Computed values

Compound, Case, Method, Remark, Result
H-passivated Si(100)-2×1 surface made up of H–Si–Si–H dimers, "band of the Si-H stretch of SiH bonded to three Si (one mode per cell) at the reacting site after the step Si-H* + HfCp(NMe2)3 → Si-Hf(C5H5)(NMe2)2* + HNMe2, slab model with a cell area of 1.2 nm²", rev-vdW-DF2, not checked against measurements; the product may have lower forms, IR intensity per cell with the field normal to the surface 14 km/mol
adsorbate-free Ge(100) with tilted dimers in a p(2×2) arrangement, "band of the Hf-Cl stretch of Cl bonded to Ge and Hf (one mode per cell) at the reacting site after the step HfCl4 → HfCl3* + Cl*, slab model with a cell area of 1.3 nm²", rev-vdW-DF2, not checked against measurements; the product may have lower forms, IR intensity per cell with the field normal to the surface 0.4 km/mol
dimerized 2×1 (100) surface of Si0.5Ge0.5 with one hydrogen atom chemisorbed on each dimer atom, "band of the antisymmetric deformation of CH3 bonded to Si (6 modes per cell) at the reacting site after the step Si-H* + SiMe3(NMe2) → Si-SiMe3* + HNMe2, slab model with a cell area of 1.2 nm²", r²SCAN+rVV10, "not checked against measurements; this method's intensities are noisy on Si and Ge, and weak ones by twofold or more; one random arrangement of the alloy; the product may have lower forms", IR intensity per cell with the field normal to the surface 13 km/mol
a-SiO2 (4.1 OH/nm²), "band of the antisymmetric C-H stretch of CH3 bonded to N (the higher in wavenumber of 2 such; 3 modes per cell) at the reacting site before the step O-H* + O-Hf(NEtMe)3* → (O)2Hf(NEtMe)2* + HNEtMe (earlier: Hf(NEtMe)4 binds at O-H and loses NEtMe as HNEtMe), slab model with a cell area of 1.5 nm²", rev-vdW-DF2, "not checked against measurements; one small patch, and a learned potential made the glass", IR intensity per cell with the field normal to the surface 160 km/mol
β-Si3N4(0001) with 6.0 NH2/nm² and 6.0 NH/nm², "band of the symmetric N-H stretch of weakly hydrogen-bonded NH2 bonded to Si (one mode per cell) at the reacting site after the step N-H* + SiMe2(NMe2)2 → N-SiMe(NMe2)2* + CH4, slab model with a cell area of 1.5 nm²", PBEsol, not checked against measurements; the product may have lower forms, IR intensity per cell with the field normal to the surface 19 km/mol
"OH-covered monoclinic HfO2(-111) (2.3 terminal OH nm⁻², 2.3 bridging OH nm⁻²)", "band of the bend of OH bonded to two Hf (the lower in wavenumber of 2 such; one mode per cell) at the reacting site after the step O-H* + SiMe2(NMe2)2 → O-SiMe2(NMe2)* + HNMe2, slab model with a cell area of 1.3 nm²", rev-vdW-DF2, not checked against measurements; the product may have lower forms, IR intensity per cell with the field normal to the surface 2.8 km/mol
"AlN(10-10), with one NH2 on each top Al and one H on each top N", "band of the Al-N stretch of NH2 bonded to Al (mixed with the motion of the slab's own bonds; one mode per cell) at the reacting site after the step N-H* + Hf(NEtMe)4 → N-Hf(NEtMe)3* + HNEtMe, 0.9 nm² cell", PBEsol, "not checked against measurements; the product may have lower forms; rough, from few k-points", total in-plane IR intensity per cell (both components added) 12 km/mol
hydroxylated α-Al2O3(0001) surface with 15.3 bridging OH groups per nm², "band of the Al-O stretch of OH bonded to two Al (mixed with the motion of the slab's own bonds; one mode per cell) at the reacting site after the step O-HfCl3* + H2O → O-HfCl2(OH)* + HCl (earlier: HfCl4 binds at O-H and loses Cl as HCl), slab model with a cell area of 1.4 nm²", r²SCAN+rVV10, "not checked against measurements; the product may have lower forms; less sure, as it couples to atoms that were held", IR intensity per cell with the field normal to the surface 5.8 km/mol